TiTe3 (space group P21/m) by r²SCAN+rVV10 → resistivity–MFP product 27.5 10⁻¹⁶ Ω m², resistivity–mean free path product along the most favorable axis 13.2 10⁻¹⁶ Ω m², ρ_0λ along the worst transport axis 301.3 10⁻¹⁶ Ω m², current spin polarisation (positive for majority spin) 0.00 %
Ni6MnGe (space group P4/mmm) by DFT-r2SCAN → resistivity–MFP product 11.0 10⁻¹⁶ Ω m², resistivity–mean free path product along the most favorable axis 11.0 10⁻¹⁶ Ω m², ρ_0λ along the worst transport axis 11.0 10⁻¹⁶ Ω m², current spin polarisation (positive for majority spin) 49 %
ZnSc2N (space group Cmcm) by DFT-r2SCAN → resistivity–MFP product 21.1 10⁻¹⁶ Ω m², resistivity–mean free path product along the most favorable axis 10.2 10⁻¹⁶ Ω m², ρ_0λ along the worst transport axis 89.6 10⁻¹⁶ Ω m², current spin polarisation (positive for majority spin) 0.00 %
NbSrO3 (space group Pnma) by DFT-r2SCAN → resistivity–MFP product 14.9 10⁻¹⁶ Ω m², resistivity–mean free path product along the most favorable axis 14.7 10⁻¹⁶ Ω m², ρ_0λ along the worst transport axis 15.1 10⁻¹⁶ Ω m², current spin polarisation (positive for majority spin) 0.00 %
SnNb2C MAX phase (space group P63/mmc) by DFT-r2SCAN → resistivity–MFP product 11.7 10⁻¹⁶ Ω m², resistivity–mean free path product along the most favorable axis 9.6 10⁻¹⁶ Ω m², ρ_0λ along the worst transport axis 21.1 10⁻¹⁶ Ω m², current spin polarisation (positive for majority spin) 0.00 %
HgZr3O (space group Pm-3m) by DFT-PBEsol → resistivity–MFP product 11.5 10⁻¹⁶ Ω m², resistivity–mean free path product along the most favorable axis 11.5 10⁻¹⁶ Ω m², ρ_0λ along the worst transport axis 11.5 10⁻¹⁶ Ω m², current spin polarisation (positive for majority spin) 0.00 %
PbNi2InO6 (space group R3) by DFT-r2SCAN → resistivity–MFP product 38.6 10⁻¹⁶ Ω m², resistivity–mean free path product along the most favorable axis 33.5 10⁻¹⁶ Ω m², ρ_0λ along the worst transport axis 41.8 10⁻¹⁶ Ω m², current spin polarisation (positive for majority spin) 100 %
Mn2PrSi2 (space group I4/mmm) by DFT-r2SCAN → resistivity–MFP product 21.8 10⁻¹⁶ Ω m², resistivity–mean free path product along the most favorable axis 16.7 10⁻¹⁶ Ω m², ρ_0λ along the worst transport axis 25.9 10⁻¹⁶ Ω m², current spin polarisation (positive for majority spin) 0.00 %
MoFeSi (space group Pnma) by DFT-r2SCAN → resistivity–MFP product 25.4 10⁻¹⁶ Ω m², resistivity–mean free path product along the most favorable axis 15.1 10⁻¹⁶ Ω m², ρ_0λ along the worst transport axis 61.2 10⁻¹⁶ Ω m², current spin polarisation (positive for majority spin) 0.00 %
ZrNiAl-type SnPdLa by DFT-r2SCAN → resistivity–MFP product 46.0 10⁻¹⁶ Ω m², resistivity–mean free path product along the most favorable axis 25.8 10⁻¹⁶ Ω m², ρ_0λ along the worst transport axis 75.4 10⁻¹⁶ Ω m², current spin polarisation (positive for majority spin) 0.00 %
Zr2Hf2C3O (space group R-3m) by DFT-r2SCAN → resistivity–MFP product 14.7 10⁻¹⁶ Ω m², resistivity–mean free path product along the most favorable axis 12.1 10⁻¹⁶ Ω m², ρ_0λ along the worst transport axis 16.5 10⁻¹⁶ Ω m², current spin polarisation (positive for majority spin) 0.00 %
GaNi2Dy (space group Pnma) by DFT-r2SCAN → resistivity–MFP product 17.8 10⁻¹⁶ Ω m², resistivity–mean free path product along the most favorable axis 12.2 10⁻¹⁶ Ω m², ρ_0λ along the worst transport axis 23.2 10⁻¹⁶ Ω m², current spin polarisation (positive for majority spin) 0.00 %